Computed values

crystal; symmetry; method; result
barium strontium tin nitride (BaSr₂SnN); P4/mmm; hybrid DFT (HSE06); "C33 53.26 GPa; C44 28.77 GPa; ν_H 0.236; polycrystalline longitudinal sound velocity 3.857 km/s; polycrystalline shear wave velocity 2.268 km/s; Debye temperature from elastic constants 239.6 K"
rubidium potassium platinum carbide (RbKPtC₂); P3m1; DFT (PBEsol); "C33 346.8 GPa; C44 5.53 GPa; ν_H 0.308"
intermetallic TaCu₂Zn₃; P4/mmm; vdW-DF2; "C33 92.52 GPa; C44 63.96 GPa; ν_H 0.347; polycrystalline longitudinal sound velocity 3.906 km/s; polycrystalline shear wave velocity 1.889 km/s; Debye temperature from elastic constants 254.4 K"
PbCd₅Te₅S; R3; DFT (r2SCAN); "C33 56.10 GPa; C44 10.65 GPa; maximum phonon frequency at Γ (simulation cell) 255.5 cm-1; mixing enthalpy with respect to R3 PbCd₅S₆ and R3 PbCd₅Te₆ 19.42 meV atom⁻¹; ν_H 0.379; polycrystalline longitudinal sound velocity 2.922 km/s"
ordered ZrSSe₀.₅Te₀.₅; P3m1; rVV10; "C33 41.69 GPa; C44 9.87 GPa; ν_H 0.256"
HfRuIrSi2; I-4m2; hybrid DFT (HSE06); "C33 402.9 GPa; C44 89.81 GPa; ν_H 0.290; polycrystalline longitudinal sound velocity 5.697 km/s; polycrystalline shear wave velocity 3.099 km/s; Debye temperature from elastic constants 415.3 K"
mercury gallium sulfide (HgGaS₂); I4/mcm; DFT (PBEsol); "C33 100.3 GPa; C44 11.96 GPa; ν_H 0.323; polycrystalline longitudinal sound velocity 3.190 km/s; polycrystalline shear wave velocity 1.630 km/s; Debye temperature from elastic constants 195.0 K"
CdSn3Te4; P4/mmm; DFT (PBEsol); "C33 116.1 GPa; C44 13.06 GPa; ν_H 0.282; polycrystalline longitudinal sound velocity 3.481 km/s; polycrystalline shear wave velocity 1.917 km/s; Debye temperature from elastic constants 204.7 K"
ordered Hf₀.₅Zr₁.₅Pd; P4mm; hybrid DFT (HSE06); "C33 146.8 GPa; C44 63.62 GPa; ν_H 0.331; polycrystalline longitudinal sound velocity 4.629 km/s; polycrystalline shear wave velocity 2.327 km/s; Debye temperature from elastic constants 286.9 K"
ordered Zr₀.₅Ti₀.₅NiCuIn; P4̄m2; DFT (PBEsol); "C33 189.7 GPa; C44 82.66 GPa; ν_H 0.333; polycrystalline longitudinal sound velocity 5.101 km/s; polycrystalline shear wave velocity 2.555 km/s; Debye temperature from elastic constants 347.2 K"
ordered SnSe₁.₅Te₀.₅; P3m1; rev-vdW-DF2; "C33 24.48 GPa; C44 8.12 GPa; ν_H 0.318"
potassium lead iridium hydride (KPbIrH₆); P3m1; DFT (PBEsol); "C33 18.64 GPa; C44 4.35 GPa; ν_H 0.284; polycrystalline longitudinal sound velocity 2.209 km/s; polycrystalline shear wave velocity 1.212 km/s; Debye temperature from elastic constants 171.8 K"